First-principles data

Formula, Symmetry, System, Theory, Remark, Result, measured
lanthanum monoxide, "Fm-3m, cubic", -, MACE-MPA-0 (machine-learned potential), -, shear modulus (Hill average) 64.54 GPa; Young's modulus (Hill average) 171.0 GPa; elastic constant C11 269.3 GPa; elastic constant C12 109.9 GPa; elastic constant C44 56.02 GPa; Poisson's ratio (Hill average) 0.325, -
Na2Se, P63/mmc, -, PBE, -, shear modulus (Hill average) 5.94 GPa; Young's modulus (Hill average) 16.48 GPa; elastic constant C11 42.36 GPa; elastic constant C12 39.86 GPa; elastic constant C13 12.82 GPa, -
layered hexagonal scandium mononitride, -, hexagonal wurtzite as starting point, PBE, -, shear modulus (Hill average) 69.80 GPa; Young's modulus (Hill average) 182.9 GPa; energy relative to the rocksalt structure 101.5 meV/atom; Poisson's ratio (Hill average) 0.310; longitudinal speed of sound in a polycrystal 8.395 km/s, -
RuRhAl, "Pmmm, orthorhombic", -, SevenNet-0 (machine-learned potential), -, shear modulus (Hill average) 35.09 GPa; Young's modulus (Hill average) 99.20 GPa; Poisson's ratio (Hill average) 0.413; longitudinal speed of sound in a polycrystal 5.651 km/s; transverse speed of sound in a polycrystal 2.172 km/s; elastic Debye temperature 284.2 K, -
L12 Fe₃Ni, "Pm-3m, cubic", -, EAM (force field), doubtful: the cell is unstable against strain in DFT, shear modulus (Hill average) 38.30 GPa; Young's modulus (Hill average) 104.4 GPa; elastic constant C11 137.6 GPa; elastic constant C12 121.6 GPa; elastic constant C44 92.84 GPa; Poisson's ratio (Hill average) 0.363, -
wurtzite indium(III) phosphide, "P6₃mc, hexagonal", -, r²SCAN, -, shear modulus (Hill average) 34.39 GPa; Young's modulus (Hill average) 88.36 GPa; elastic constant C11 118.2 GPa; elastic constant C12 49.33 GPa; elastic constant C13 36.03 GPa, "InP (zincblende, F-43m): shear modulus = 36.5 GPa (isotropic polycrystal average), Young's modulus = 93.8 GPa (isotropic polycrystal average)"
ordered MgS₀.₅Se₀.₂₅Te₀.₂₅, "P3m1, trigonal", -, PET-OMat-S (machine-learned potential), -, shear modulus (Hill average) 15.35 GPa; Young's modulus (Hill average) 41.30 GPa; elastic constant C11 67.13 GPa; elastic constant C12 36.55 GPa; elastic constant C13 31.77 GPa; elastic constant C33 66.91 GPa, -
CoPtNi2, P2/m, -, EAM (force field), -, shear modulus (Hill average) 65.43 GPa; Young's modulus (Hill average) 177.1 GPa; Poisson's ratio (Hill average) 0.353; longitudinal speed of sound in a polycrystal 4.660 km/s; transverse speed of sound in a polycrystal 2.221 km/s; elastic Debye temperature 328.3 K, -
Pb₂SnTiO₆, "P4mm, tetragonal", -, SevenNet-0 (machine-learned potential), -, shear modulus (Hill average) 30.25 GPa; Young's modulus (Hill average) 77.92 GPa; energy relative to the P4/mmm structure -30.94 meV/atom, -
GeSSe, "P3m1, trigonal", -, r²SCAN+rVV10, -, shear modulus (Hill average) 24.48 GPa; Young's modulus (Hill average) 61.23 GPa; elastic constant C11 151.9 GPa; elastic constant C12 44.17 GPa; elastic constant C13 10.98 GPa, -
RuNiGeSi, "Pmn2₁, orthorhombic", -, SevenNet-l3i5 (machine-learned potential), -, shear modulus (Hill average) 57.10 GPa; Young's modulus (Hill average) 154.8 GPa, -
Li₃CaGaTe₄, "P-43m, cubic", -, PBEsol, -, shear modulus (Hill average) 13.42 GPa; Young's modulus (Hill average) 35.47 GPa; elastic constant C11 49.77 GPa; elastic constant C12 24.74 GPa; elastic constant C44 14.06 GPa, -
Zr₂NbWC₄, "C2/m, monoclinic", -, PET-OMat-S (machine-learned potential), -, shear modulus (Hill average) 173.9 GPa; Young's modulus (Hill average) 427.7 GPa; Poisson's ratio (Hill average) 0.230; longitudinal speed of sound in a polycrystal 7.468 km/s; transverse speed of sound in a polycrystal 4.424 km/s; elastic Debye temperature 639.9 K, -
ordered ZnSe₀.₂₅Te₀.₇₅, "R3m, rhombohedral", -, PET-OMAD-S (machine-learned potential), -, shear modulus (Hill average) 24.03 GPa; Young's modulus (Hill average) 62.31 GPa; elastic constant C11 88.88 GPa; elastic constant C12 34.44 GPa; elastic constant C13 29.39 GPa; elastic constant C33 95.88 GPa, -
ordered In₀.₅Ga₀.₅Se₀.₅Te₀.₅, "P-6m2, hexagonal", -, PET-OMat-S+D3(BJ) (machine-learned potential), -, shear modulus (Hill average) 16.32 GPa; Young's modulus (Hill average) 41.06 GPa; elastic constant C11 65.89 GPa; elastic constant C12 21.37 GPa; elastic constant C13 12.97 GPa; elastic constant C33 39.08 GPa, -
IrCo₃Si₄, "R3, rhombohedral", -, GFN1-xTB (tight binding), -, shear modulus (Hill average) 63.48 GPa; Young's modulus (Hill average) 169.6 GPa; elastic constant C11 261.6 GPa; elastic constant C12 137.4 GPa; elastic constant C13 129.2 GPa; elastic constant C33 236.9 GPa, -